PBEsol gives a nanosheet of In₃Al₂GaSe₆ (+1.5% biaxial strain in its plane) an average distance from each atom to its closest neighbor of 2.557 Å, a thickness excluding van der Waals radii of 5.064 Å, a smallest first-neighbour distance of gallium of 2.549 Å and a distance from gallium to the furthest atom in its first coordination sphere of 2.627 Å.
r²SCAN predicts that a nanosheet of Ga₆TeSe₂S₃ (+0.8% uniaxial strain along a shortest lattice vector) has an average distance from each atom to its closest neighbor of 2.423 Å, a thickness excluding van der Waals radii of 4.840 Å, a smallest first-neighbour distance of selenium of 2.436 Å, a distance from selenium to the furthest atom in its first coordination sphere of 2.442 Å and an in-plane transverse strain of -0.198 %.
PBE predicts that GeSiO4 (Cmmm) (+2% uniaxial strain along [100], other dimensions held) has an average distance from each atom to its closest neighbor of 1.839 Å, a smallest first-neighbour distance of oxygen of 1.806 Å and a distance from oxygen to the furthest atom in its first coordination sphere of 1.960 Å.
PBEsol predicts that L12 Ni₃Si (on the lattice of Ni3Ge) has an average distance from each atom to its closest neighbor of 2.493 Å and a mean distance between the silicon site and the 12 closest atoms of 2.493 Å.
PBEsol gives osbornite (TiN) (+2% biaxial strain in the (110) plane, other dimensions held) an average distance from each atom to its closest neighbor of 2.126 Å, a smallest first-neighbour distance of nitrogen of 2.126 Å and a distance from nitrogen to the furthest atom in its first coordination sphere of 2.147 Å.
r²SCAN gives monoclinic ordered Ta₀.₅Nb₀.₅Mo₂P₃ (#8) (-4.5% biaxial strain in the (100) plane, other dimensions held) an average distance from each atom to its closest neighbor of 2.385 Å, a smallest first-neighbour distance of molybdenum of 2.364 Å and a distance from molybdenum to the furthest atom in its first coordination sphere of 2.407 Å.
PBEsol gives LiTi₂O₄ spinel (+1.5% biaxial strain in the (001) plane, other dimensions held) an average distance from each atom to its closest neighbor of 2.003 Å, a smallest first-neighbour distance of lithium of 2.022 Å and a distance from lithium to the furthest atom in its first coordination sphere of 2.022 Å.
PBEsol predicts that tetragonal Lu₂YAlO₆ (#87) (on the lattice of Lu2ScAlO6) has an average distance from each atom to its closest neighbor of 1.931 Å and a mean distance between the yttrium site and the 6 closest atoms of 2.104 Å.